Calculated properties

HfTeSe in P3m1; r2SCAN+rVV10; bulk elastic modulus: 31 GPa
YMg3Au4 in P4/mmm; r²SCAN; bulk elastic modulus: 90 GPa